Calculated properties

Formula, Symmetry, Theory, "Electrons per atom (filled shells, C 2p)", "Band centre from the valence band top (filled shells, C 2p) [eV]", "Electrons per atom (filled shells, H 1s)", "Band centre from the valence band top (filled shells, H 1s) [eV]", "Electrons per atom (filled shells, O 2p)", "Band centre from the valence band top (filled shells, O 2p) [eV]"
C₂₈H₃₀N₄O₁₄S₂, P1̄, r2SCAN+rVV10, 2.7, -5.02, 0.6, -6.57, 4.8, -3.75